DFT results

[r2SCAN+rVV10] Si(100)-(2×1):H with one H per dimer atom, etch step (*Si)2(*SiH)SnH + HCl(g) → (*Si)(*SiH)SnHCl + *SiH (HCl breaking the Sn-Si back bond; Sn in place of the reacting Si atom), supercell cross-section 1.18 nm²: product Sn-Cl bond length (new bond) = 2.37 angstrom, product Si-H bond length (new bond) = 1.48 angstrom